HSE06 predicts that Ag on Mo's site in free-standing monolayer 2H-MoTe2 (remark: the defect holds the carrier little better than the perfect sheet does; such values missed their lab check) has a (−1/−2) charge transition level above the VBM of 1.66 eV, a (−1/−2) charge transition level below the CBM of -0.09 eV and a (-1/-2) charge transition level relative to the vacuum level of -3.55 eV.
HISS gives titanium-site rhenium in tetragonal SrTiO3 (spin magnetic moments of 0 and 1 μB in charge states +3 and +2, respectively) (remark: depends on the cell's size; may include a distortion of the host itself; this method missed its lab check) a (+3/+2) charge transition level above the VBM of 2.26 eV and a (+3/+2) charge transition level below the CBM of 1.80 eV.
DD-r²SCAN gives indium-site zinc next to an indium monovacancy in bixbyite In2O3 (Ia-3, cubic) (at In sites with 6 O neighbors (average 2.18 Å) and 6 O neighbors (average 2.19 Å), spin moment 3 μB in the +1 charge state and 2 μB in the 0 charge state) (remark: the same atoms are lower as another defect; the spin is unsure) a (+1/0) charge transition level above the VBM of 1.34 eV and a donor ionization energy (+1/0) of 2.18 eV.
G0W0 from r²SCAN + r²SCAN+rVV10 relaxation energies gives antimony-site iodine in cubic ordered AlSb0.75As0.25 (P-43m, cubic) (ordered alloy) (remark: spin-orbit coupling matters here, and is left out; a charge may not be stable; not converged with the cell's size; not checked against measurements) a (+2/+1) charge transition level above the VBM of 1.28 eV and a (+1/0) charge transition level above the VBM of 1.27 eV.
HSE06 predicts that indium-site potassium in cubic ordered In0.25Al0.75P (P-43m, cubic) (ordered alloy) (remark: a charge may not be stable; the host's gap may be too narrow) has a (+3/+1) charge transition level above the VBM of 0.21 eV and a (+3/+1) charge transition level below the CBM of 2.19 eV.
HSE06 predicts that Sn on Sb's site in Al8SbAs7 (F-43m) (an ordered alloy) (remark: a lower state may be missing; a charge may not be stable; not checked against measurements) has a (+1/0) charge transition level above the VBM of 0.03 eV and a donor ionization energy (+1/0) of 1.63 eV.
r²SCAN+rVV10 with HSE06 band edges + a polaron self-interaction correction predicts that zinc-site barium in tetragonal ordered Mg0.5Zn0.5Se (P-4m2, tetragonal) (ordered alloy) (remark: the host's gap may be too narrow) has a (+1/0) charge transition level above the VBM of 0.32 eV and a donor ionization energy (+1/0) of 2.62 eV.
r²SCAN with HSE06 band edges predicts that W on Ga's site in GaAl3P4 (P-43m) (an ordered alloy) (remark: spin-orbit coupling matters here, and is left out; less sure for a partly filled d or f shell; a charge may not be stable) has a (+2/+1) charge transition level above the VBM of 0.09 eV and a (+2/+1) charge transition level below the CBM of 2.21 eV.
HSE06 gives Hf on Ga's site next to interstitial O in beta-Ga2O3 (C2/m) (in its lowest form at each charge) (remark: not checked against measurements) a (+1/−1) charge transition level above the VBM of 2.43 eV, a pressure coefficient of ε(+1/-1) − EV of 11 meV/GPa and a ∂(E_CBM − ε(+1/-1))/∂P of 35 meV/GPa.
DD-r²SCAN gives zirconium-site lanthanum next to zirconium-site yttrium in ordered Hf0.5Zr0.5O2 (Pc, monoclinic) (chemically ordered alloy, most stable configuration at every charge state) (remark: the pair may not be bound; its two charges lie on unlike sites or axes; not checked against measurements) a (0/−2) charge transition level above the VBM of 1.35 eV, a pressure coefficient of ε(0/-2) − EV of 6 meV/GPa and a ∂(E_CBM − ε(0/-2))/∂P of 7 meV/GPa.
HSE06 predicts that gallium-site iron next to a hydrogen interstitial defect in GaN (net magnetization 5 μB (q = +1), 4 μB (q = 0), metastable geometry for q = 0) has a (+1/0) charge transition level above the VBM of 1.53 eV and a donor ionization energy (+1/0) of 1.69 eV.
rev-vdW-DF2 gives W-site Pd in free-standing 2H-WSe2 single layer (remark: such values missed their lab check) a (+1/0) charge transition level above the VBM of 0.11 eV and a (0/−1) charge transition level below the CBM of 0.50 eV.